Calculated properties

When In1 P1 Sn1 [F4̄3m, No. 216] is calculated with LDA, the formation energy is 0.36 eV/atom.
We ran optB88-vdW on Cs1 H2 Rb1 [R3m, No. 160] (remark: without LO-TO splitting) and found that its highest zone-center phonon is 761 cm-1.
When YCuSSe [P3m1] is calculated with r²SCAN, the formation energy is -1.54 eV/atom.
When Ta2MoSi [Ama2] is calculated with GGA-PBEsol, the resistivity at 300 K is 79.4 μΩ cm.